First-principles data

| crystal | case | theory | remark | E_bind per atom, free-atom reference (positive = stable) [eV] |
|---|---|---|---|---|
| a 5-atom Ni cluster on monolayer WS2 | lowest form found, unreacted with the surface | rev-vdW-DF2 | the same calculation in r2SCAN+rVV10 missed its lab check; the program warned about an electronic state | 3.31 |